Relaxed structures from a DFT study of Mn on Ti's site at the top of the slip by 1/3[-12-10] on (10-10) in Ti (P63/mmc)

They can include metastable forms and reference structures, such as a clean host or a free molecule. Learned potentials proposed many of the starting structures, and made any amorphous part.

A guest at one site (MnTi143, net moment 3.7 μB), relaxed in r2SCAN with the slip held:
144
Lattice="5.8718 -9.2776 0 5.8718 9.2776 0 0.4404 0 23.0666" pbc="T T T"
Ti 5.884 -5.799 0.741
Ti 5.859 3.479 0.739
Ti 5.872 -1.16 0.78
Ti 8.807 -1.191 0.766
Ti 2.935 -1.128 0.766
Mn 2.936 3.479 0.782
Ti 8.809 3.479 0.766
Ti 5.872 8.118 0.78
Ti 4.406 -3.479 1.634
Ti 7.355 -3.492 1.631
Ti 1.483 1.172 1.631
Ti 4.389 1.172 1.629
Ti 7.338 1.16 1.633
Ti 10.278 1.16 1.634
Ti 4.389 5.786 1.629
Ti 7.338 5.798 1.633
Ti 4.417 -5.799 3.298
Ti 7.372 -5.799 3.313
Ti 1.469 -1.16 3.306
Ti 4.403 -1.161 3.306
Ti 7.341 -1.159 3.306
Ti 10.274 -1.159 3.306
Ti 4.371 3.479 3.311
Ti 7.327 3.479 3.298
Ti 5.876 -8.116 4.192
Ti 2.935 -3.486 4.192
Ti 5.876 -3.481 4.192
Ti 8.808 -3.462 4.22
Ti 2.936 1.143 4.22
Ti 5.868 1.162 4.191
Ti 8.807 1.167 4.192
Ti 5.868 5.796 4.191
Ti 5.877 -5.799 5.832
Ti 2.936 -1.166 5.841
Ti 5.872 -1.159 5.831
Ti 8.807 -1.153 5.841
Ti 2.936 3.479 5.839
Ti 5.865 3.479 5.83
Ti 8.808 3.479 5.828
Ti 5.872 8.117 5.831
Ti 4.404 -3.481 6.76
Ti 7.338 -3.477 6.776
Ti 1.466 1.158 6.776
Ti 4.406 1.157 6.776
Ti 7.339 1.162 6.76
Ti 10.276 1.162 6.76
Ti 4.406 5.802 6.776
Ti 7.339 5.797 6.76
Ti 4.404 -5.799 8.332
Ti 7.34 -5.799 8.336
Ti 1.466 -1.163 8.335
Ti 4.406 -1.164 8.337
Ti 7.338 -1.156 8.335
Ti 10.278 -1.155 8.337
Ti 4.404 3.479 8.334
Ti 7.338 3.479 8.328
Ti 5.871 -8.117 9.38
Ti 2.934 -3.481 9.374
Ti 5.871 -3.48 9.38
Ti 8.808 -3.477 9.38
Ti 2.937 1.158 9.38
Ti 5.874 1.161 9.381
Ti 8.806 1.162 9.374
Ti 5.874 5.797 9.381
Ti 4.846 -5.799 11.004
Ti 7.782 -5.799 11.005
Ti 1.908 -1.162 11.002
Ti 4.845 -1.161 11.004
Ti 7.78 -1.157 11.002
Ti 10.716 -1.158 11.004
Ti 4.843 3.479 11.003
Ti 7.778 3.479 10.997
Ti 6.314 -8.118 12.047
Ti 3.376 -3.48 12.043
Ti 6.314 -3.479 12.047
Ti 9.248 -3.48 12.047
Ti 3.377 1.16 12.047
Ti 6.311 1.16 12.047
Ti 9.248 1.161 12.043
Ti 6.311 5.798 12.047
Ti 6.312 -5.799 13.617
Ti 3.376 -1.16 13.614
Ti 6.312 -1.16 13.616
Ti 9.248 -1.16 13.614
Ti 3.377 3.479 13.619
Ti 6.311 3.479 13.615
Ti 9.247 3.479 13.616
Ti 6.312 8.118 13.616
Ti 4.844 -3.479 14.545
Ti 7.781 -3.48 14.548
Ti 1.909 1.161 14.548
Ti 4.844 1.16 14.548
Ti 7.779 1.16 14.544
Ti 10.716 1.159 14.545
Ti 4.844 5.798 14.548
Ti 7.779 5.799 14.544
Ti 4.847 -5.799 16.185
Ti 7.779 -5.799 16.191
Ti 1.91 -1.16 16.184
Ti 4.842 -1.159 16.185
Ti 7.782 -1.159 16.184
Ti 10.714 -1.16 16.185
Ti 4.845 3.479 16.19
Ti 7.777 3.479 16.186
Ti 6.314 -8.12 17.074
Ti 3.377 -3.48 17.07
Ti 6.314 -3.477 17.074
Ti 9.248 -3.486 17.076
Ti 3.376 1.166 17.076
Ti 6.31 1.157 17.075
Ti 9.249 1.161 17.07
Ti 6.31 5.801 17.075
Ti 6.31 -5.799 18.749
Ti 3.376 -1.155 18.738
Ti 9.248 -1.165 18.738
Ti 6.313 3.479 18.749
Ti 9.248 3.479 18.747
Ti 6.313 -1.16 18.755
Ti 3.378 3.479 18.768
Ti 6.313 8.119 18.755
Ti 4.838 -3.476 19.609
Ti 7.782 -3.485 19.62
Ti 1.91 1.165 19.62
Ti 4.843 1.163 19.619
Ti 7.785 1.157 19.608
Ti 10.71 1.156 19.609
Ti 4.843 5.795 19.619
Ti 7.785 5.801 19.608
Ti 4.844 -5.799 21.294
Ti 7.76 -5.799 21.328
Ti 1.92 -1.151 21.294
Ti 4.832 -1.15 21.296
Ti 7.792 -1.168 21.294
Ti 10.704 -1.169 21.296
Ti 4.865 3.479 21.326
Ti 7.781 3.479 21.294
Ti 6.294 -8.136 22.143
Ti 6.294 -3.461 22.143
Ti 6.33 1.141 22.143
Ti 6.33 5.817 22.143
Ti 3.377 -3.475 22.151
Ti 9.248 -3.501 22.176
Ti 3.376 1.182 22.176
Ti 9.248 1.156 22.151

A guest at one site (MnTi143, net moment 3.7 μB), relaxed in r2SCAN with the slip held:
144
Lattice="5.8718 -9.2776 0 5.8718 9.2776 0 0.4404 0 23.0666" pbc="T T T"
Ti 5.905 -5.798 0.779
Ti 2.934 -1.16 0.77
Ti 5.875 -1.159 0.77
Ti 8.805 -1.159 0.77
Ti 2.902 3.479 0.778
Ti 5.857 3.479 0.761
Ti 8.823 3.479 0.761
Ti 5.875 8.118 0.77
Ti 4.408 -3.48 1.637
Ti 4.4 1.161 1.636
Ti 7.34 1.169 1.636
Ti 10.28 1.161 1.637
Ti 4.4 5.798 1.636
Ti 7.34 5.789 1.636
Ti 7.34 -3.462 1.665
Ti 1.468 1.142 1.665
Ti 4.408 -5.798 3.312
Ti 7.339 -5.798 3.319
Ti 1.468 -1.166 3.319
Ti 4.404 -1.16 3.312
Ti 7.34 -1.153 3.319
Ti 10.276 -1.159 3.312
Ti 4.4 3.479 3.31
Ti 7.34 3.479 3.31
Ti 5.871 -8.119 4.214
Ti 2.936 -3.481 4.201
Ti 5.871 -3.478 4.214
Ti 8.809 -3.477 4.212
Ti 2.937 1.158 4.212
Ti 5.871 1.161 4.2
Ti 8.808 1.162 4.201
Ti 5.871 5.797 4.2
Ti 5.873 -5.798 5.846
Ti 2.937 -1.164 5.843
Ti 5.872 -1.156 5.845
Ti 8.808 -1.156 5.843
Ti 2.935 3.479 5.843
Ti 5.87 3.479 5.838
Ti 8.809 3.479 5.84
Ti 5.872 8.114 5.845
Ti 4.404 -3.48 6.775
Ti 7.341 -3.478 6.778
Ti 1.469 1.158 6.778
Ti 4.402 1.159 6.774
Ti 7.34 1.163 6.773
Ti 10.276 1.161 6.775
Ti 4.402 5.799 6.774
Ti 7.34 5.796 6.773
Ti 4.401 -5.798 8.344
Ti 7.342 -5.798 8.348
Ti 1.469 -1.161 8.346
Ti 4.403 -1.161 8.342
Ti 7.341 -1.159 8.346
Ti 10.275 -1.159 8.342
Ti 4.404 3.479 8.336
Ti 7.338 3.479 8.346
Ti 5.871 -8.116 9.388
Ti 2.935 -3.479 9.389
Ti 5.871 -3.481 9.388
Ti 8.811 -3.48 9.395
Ti 2.939 1.16 9.395
Ti 5.869 1.158 9.381
Ti 8.806 1.16 9.389
Ti 5.869 5.8 9.381
Ti 4.846 -5.798 11.012
Ti 7.781 -5.798 11.019
Ti 1.909 -1.16 11.014
Ti 4.843 -1.159 11.009
Ti 7.781 -1.159 11.014
Ti 10.715 -1.16 11.009
Ti 4.839 3.479 11.001
Ti 7.784 3.479 11.018
Ti 6.31 1.161 12.049
Ti 6.31 5.798 12.049
Ti 6.313 -8.117 12.055
Ti 3.379 -3.479 12.054
Ti 6.313 -3.48 12.055
Ti 9.248 -3.48 12.061
Ti 3.376 1.16 12.061
Ti 9.251 1.159 12.054
Ti 6.31 -5.798 13.63
Ti 3.375 -1.16 13.625
Ti 6.313 -1.16 13.622
Ti 9.247 -1.159 13.625
Ti 3.379 3.479 13.629
Ti 6.307 3.479 13.622
Ti 9.252 3.479 13.626
Ti 6.313 8.118 13.622
Ti 7.78 1.161 14.548
Ti 7.78 5.797 14.548
Ti 4.845 -3.476 14.555
Ti 7.78 -3.486 14.557
Ti 1.909 1.167 14.557
Ti 4.844 1.156 14.555
Ti 10.717 1.157 14.555
Ti 4.844 5.802 14.555
Ti 4.844 -5.798 16.194
Ti 7.781 -5.798 16.216
Ti 1.908 -1.157 16.181
Ti 4.845 -1.16 16.202
Ti 7.78 -1.162 16.181
Ti 10.717 -1.16 16.202
Ti 4.845 3.479 16.193
Ti 7.78 3.479 16.192
Ti 6.314 -8.114 17.083
Ti 3.371 -3.476 17.072
Ti 6.314 -3.483 17.083
Ti 9.246 -3.483 17.083
Ti 3.375 1.163 17.083
Ti 6.317 1.157 17.073
Ti 9.243 1.157 17.072
Ti 6.317 5.801 17.073
Ti 3.363 -1.15 18.75
Ti 6.325 -1.169 18.75
Ti 9.235 -1.169 18.75
Ti 6.312 3.479 18.75
Ti 9.248 3.479 18.749
Ti 6.325 8.128 18.75
Ti 6.29 -5.798 18.781
Ti 3.399 3.479 18.781
Ti 4.826 -3.459 19.607
Ti 7.781 -3.503 19.639
Ti 4.863 1.139 19.607
Ti 10.697 1.14 19.607
Ti 1.909 1.184 19.639
Ti 7.78 1.156 19.614
Ti 4.863 5.819 19.607
Ti 7.78 5.802 19.614
Ti 4.858 -5.798 21.268
Mn 7.779 -5.798 21.308
Ti 4.844 -1.16 21.313
Ti 7.781 -1.19 21.295
Ti 10.716 -1.16 21.313
Ti 1.909 -1.129 21.295
Ti 4.83 3.479 21.267
Ti 7.78 3.479 21.296
Ti 6.327 -8.103 22.152
Ti 3.378 -3.48 22.155
Ti 6.327 -3.494 22.152
Ti 9.233 -3.493 22.151
Ti 3.361 1.174 22.151
Ti 6.31 1.16 22.155
Ti 9.25 1.16 22.155
Ti 6.31 5.798 22.155
